Calculated properties

HfCl4 adsorbed on the bare (111) facet of Cu, intact molecule, surface coverage 1.14 nm^-2 | r2SCAN+rVV10 | shortest Hf(adsorbate)-Cu(surface) bond length: 2.50 Å | shortest Cl(adsorbate)-Cu(surface) bond length: 2.43 Å | largest Δd(Hf-Cl) on adsorption: 0.177 Å